compound & symmetry & system & method & remark & result \\
\hline
TiSi2 & Cmcm & free-standing 0.55 nm diameter [100] nanowire, 6 atoms per repeat, as Ti2Si4 & RPBE on rescaled r²SCAN geometries & not checked against measurements & excess energy with respect to bulk at 0 K 1.231 eV atom⁻¹; surface excess energy based on nominal area at 0 K 1.89 J m-2 \\
α-cristobalite SiO₂(101) at a single-silanol coverage of 4.9 groups/nm² & - & etch step (*O)2(*S)SiF + HF(g) → (*O)2SiF2 + *SH (HF breaking the Si-S back bond; S in place of one of the site's O neighbours), 1.63 nm² cell & HSE06-D3(BJ)//r²SCAN+rVV10 with a ωB97M-V cluster correction & r2SCAN+rVV10 missed its lab check on barriers; a higher saddle may lie on the way & forward barrier from the adsorbed state 1.81 eV; transition-state energy relative to the separated reactants 1.10 eV; energy barrier for the reverse reaction 1.23 eV \\
AlN(0001) with three NH₂ and one NH₃ per four surface Al atoms & - & reaction N-H* + MoCp2H2 → N-MoH2(C5H5)* + CpH (MoCp2H2 = bis(cyclopentadienyl)dihydridomolybdenum), 1.00 nm² cell, gas at 10 Pa & transition-state theory on HSE06-D3(BJ)//r²SCAN+rVV10 & r2SCAN+rVV10 missed its lab check on sticking probabilities; other bonds change too; the polar slab has an unscreened field & log10(net TOF / s⁻¹) at 150 °C, without competing reactions -33.4; log10(net TOF / s⁻¹) at 250 °C, without competing reactions -27.1; log10(net TOF / s⁻¹) at 350 °C, without competing reactions -22.8; log10(net TOF / s⁻¹) at 450 °C, without competing reactions -19.7 \\
H-covered 4H-SiC(0001) surface with steps one bilayer high & - & reaction H* + H* → H2(g) (recombinative desorption) at two neighbouring atoms of a step's edge (C-H and C-H), 2.62 nm² cell & rev-vdW-DF2//r²SCAN+rVV10 & r2SCAN+rVV10 missed its lab check on barriers; a higher saddle may lie on the way; a spin crossing wasn't calculated; its electronic state is in doubt; the saddle covers only part of the step & backward barrier from the adsorbed products 0.41 eV \\
CH₃CHCHC adsorbed on the Si-terminated HfSi(210) surface (b < c < a) & - & - & optB88-vdW//rev-vdW-DF2 & the same calculation in rev-vdW-DF2 missed its lab check & formation energy relative to CH₄(g) and H₂(g) 3.28 eV \\
wurtzite ZnO & P63mc & Re on Zn's site & r2SCAN & - & Bader charge of the Re atom in charge state +4 2.73 e; Bader charge of the Re atom in charge state +3 2.45 e \\
pristine TiN(100) & - & Al atom (bonded to 3 Cl, and to N of the surface) of intact adsorbed AlCl3, coverage 0.86 per nm² & r²SCAN on r²SCAN+rVV10 geometries & - & Bader charge on Al in the ground state 2.38 e; final-state Bader charge of Al, including the core-hole charge 2.40 e; number of electrons gained by the adsorbate on core-hole formation from Bader analysis, which overestimates the charge transfer 0.67 \\
Si(001)-(2×1) with SB steps having rebonded edges and H passivation away from the reaction site & - & reaction Ge2H6(g) → GeH3* + GeH3* (dissociative adsorption) at two neighbouring rebonded atoms at a step's foot (bare Ge and bare Ge), 4.73 nm² cell & RPBE//r²SCAN+rVV10 & not checked against measurements & reactant adsorption energy (negative if bound) 0.02 eV; energy of reaction, from isolated reactants to product -1.62 eV \\
amorphous Si3N4 with 4.3 NH2 and 4.3 NH per nm² & - & tetraisopropoxohafnium adsorbed on a full inhibitor layer of acetic acid (bound by AcOH + NH2* → C2H3O2* + NH3; 4.3 per nm²), 1.16 nm² cell, gas at 10 Pa & transition-state theory on ωB97M-V//r²SCAN+rVV10 & not checked against measurements; crowded by its periodic images; one patch of a glass that a learned potential made; the slab has a lower form; with estimated vibrations & log10(equilibrium coverage) of the molecularly adsorbed species at 250 °C, as a fraction of sites and with reactions neglected -7.5 \\
reaction TaH₂Cl₂(g) → TaHCl₂(g) + H(g) & - & - & ωB97M-V//ωB97X-D3(BJ) & not checked against measurements & bond cleavage energy at 0 K 3.01 eV \\
third transition state in the aqueous oxidation of the Ge-Si bond of GeH(GeH3)(SiH3)-SiH3 (a cluster model of SiGe) by HO2⁻ & - & 3 further explicit waters, etchant at 1 mol/L, multistep oxidation; at this point: Ge-O forms and O-O breaks & ωB97M-V/SMD//B3LYP-D4 & - & intrinsic atomic orbital partial charge on the central germanium atom -0.42 e; q_IAO(leaving Si) 1.03 e; Wiberg bond index of the forming Ge–O bond 0.11 \\
Zr & P63/mmc & interstitial H, another low site, H next to 6 Zr, 2.27 Å from the nearest ideal Zr site & RPBE on rescaled r²SCAN geometries & not checked against measurements & ΔE without ZPE vs. the lowest-energy r2SCAN site (H next to 4 Zr) 0.08 eV \\